First-principles data

Formula	Space group	System	Theory	Total energy with respect to the Pm configuration with 36% unlike-atom pairs [meV per atom]
Ga$_{8}$Te$_{5}$Se$_{3}$	Pm, monoclinic	Pm configuration, 19% heteroatomic pairs	PET-OMat-S+D3(BJ) (machine-learned potential)	0.235